freestanding ZrO2 membrane with (-111) faces and 3 cation layers, derived from the monoclinic P21/c polymorph, with 4 H2O taken up on each face per 44 Å² cell by r²SCAN+rVV10 (remark: not checked against measurements; some molecules are loosely bound and turn easily; sensitive to the arrangement of H) => cation interlayer distance d_1,2, counted from the higher-vacuum-level face 3.157 Å, cation interlayer distance d_2,3, counted from the higher-vacuum-level face 3.155 Å
4H-CSi, interstitial platinum, net spin 0 μB at charge +2 and 1 μB at charge +1 by r²SCAN + one-dimensional multiphonon theory with HSE06 coupling (remark: such values missed their lab check badly, and real capture can be far faster) => hole capture cross-section σp at 300 K via direct multiphonon emission, defect charge q = +1 before capture 7.9e-18 cm²
uncovered (111) face of rhodium, C atom (bonded to F, and to 3 Rh of the surface) of intact adsorbed CF, coverage 1.01 per nm² by RPBE ΔSCF on r²SCAN+rVV10 geometries (remark: its lab check passed, but had no case like this) => C 1s core-level binding energy relative to EF (calibrated against one experimental peak) 285.43 eV
amorphous In-Ga-Zn oxide (In:Ga:Zn = 1:2:1), O atom (bonded to 1 In and 2 Ga; 2.65 Å from the defect) at interstitial H (charge +1; as a hydroxyl; nearest metals Ga at 2.5 Å, In at 2.7 Å, Zn at 2.7 Å, In at 2.9 Å and Ga at 2.9 Å) by r2SCAN (remark: not checked against measurements; a learned potential made the glass; without the cell's charged background, about 0.2 eV higher per unit of positive charge; with the core hole its sign may differ) => initial-state chemical shift of the O 1s binding energy from its mean in the defect-free film 0.18 eV, initial-state oxygen 1s core-electron binding energy minus that of the same atom without the defect -0.01 eV
Nb-N cleavage by aqueous OH⁻ etchant on surface-oxidized Nb nitride (surface cluster model NbO(OH)2-NHNbO(OH)2), 3 further explicit waters, etchant at 1 mol/L, hydrolysis by LC-ωPBE-D3(BJ)/SMD//B3LYP-D4 (remark: this method missed its lab check; includes the metal's uptake of water; the metal may hold too few waters; forms with a further bridge, which can be much lower, were left out) => reactant-complex free energy at 25 °C, referenced to the free reactants -120.2 kJ mol⁻¹, ΔG‡ (Nb–N cleavage, 25 °C, vs. separated reactants) -63.3 kJ mol⁻¹, Gibbs free energy of the product complex relative to the separated reactants at 25 °C -149.8 kJ mol⁻¹
amorphous indium zinc oxide (In:Zn = 5:1 in atomic ratio) with interstitial oxygen, at a site where it rests at charge 0 as a peroxide ion, with O bonded to Zn at 2.05 Å, In at 2.30 Å, In at 2.37 Å, and O bonded to In at 2.12 Å, In at 2.23 Å, In at 2.39 Å by HSE06 (remark: a learned potential made the glass; not checked against measurements, and a related check on crystals missed; the RPA puts such levels lower in energy; one site in one model) => E_CBM - E(-2/0) 0.53 eV
a-InGaZnO (In:Ga:Zn = 1:1:2), O atom (bonded to 1 In, 1 Ga and 1 Zn at 1.82 to 2.05 Å), defect-free, quenched sample 6 by LAK on r²SCAN geometries (remark: such values missed their lab check; a learned potential made the glass; the sign means little, as η is near 1) => ¹⁷O C_Q 4.43 MHz
S at the coincidence interface of Rh(111) with TiN(001), one solute atom per 1.00 nm², matched at 16:11 surface cells, rotated by 4.3°, TiN strained by 2.4% and -0.8% by r2SCAN (remark: not checked against measurements; an idealized interface, with no sites tried inside the TiN; the host has moments that may be an artifact) => surface segregation energy E_seg^surf relative to substitution in bulk Rh, solute on the Rh fracture surface (negative if bound) -3.52 eV
AlN(0001) with a full mixed monolayer on the first-layer Al atoms (75% NH2, 25% NH3), band of the rock of NH2 bonded to Al (the 3rd highest in wavenumber of 3 such; 2 modes per cell), 1.0 nm² cell by PBEsol (remark: not checked against measurements; the slab has an unscreened polarization field; rough, from few k-points) => per-cell infrared absorption intensity summed over x and y in the surface plane 460 km/mol
Sn substituting for one Ir atom at a depth of 3.5 Å in Si-terminated IrSi(011), axes b < a < c by RPBE on rescaled rev-vdW-DF2 geometries (remark: the same calculation in rev-vdW-DF2 missed its lab check on pure metals; a whole plane shifted sideways, so it may depend on the slab's size; metastable, as a structure with a displaced host atom lies lower) => substitution energy referenced to solid α-Sn and solid Ir 2.15 eV
breaking of the Si-Ge bond in a cluster model of SiGe, SiH2F-GeH3, on reaction with HF2⁻ in the aqueous phase, 3 further explicit waters, etchant at 1 mol/L, associative path by ωB97M-V/SMD//B3LYP-D4 (remark: this method missed its lab check; in ωB97M-V/SMD it lies below a neighboring minimum, so is no barrier from that side) => Gibbs free energy of the fourth transition state (2 H transfers) relative to the separated reactants at 25 °C 18.2 kJ mol⁻¹
surface reaction NH3* → NH2* + H* over Ir(111) in the presence of 3.1 adsorbed acac groups per nm², 1.61 nm² cell, acac: acetylacetonate by harmonic transition-state theory on rev-vdW-DF2 (remark: this method missed its lab check on clean surfaces' barriers; the layer has a lower arrangement that the search missed; the layer rearranges into a lower form than its reference; the search may have missed a lower arrangement of the layer) => log10 of the reactive sticking probability at 300 °C, assuming no blocking by the layer -6.0